Formula	Method	Spacing [Å]
In(101) on Sr-ended SrHfO3(101) (orthorhombic perovskite structure)	r²SCAN+rVV10	2.76
Pb(001) on SnO2(101) (rutile structure)	r²SCAN+rVV10	2.06
Mo (110) deposited on ZnTiO3 (0001) (ilmenite structure)	r²SCAN+rVV10	2.00
Co (0001) deposited on KBr (110) (rock salt structure)	r²SCAN+rVV10	2.60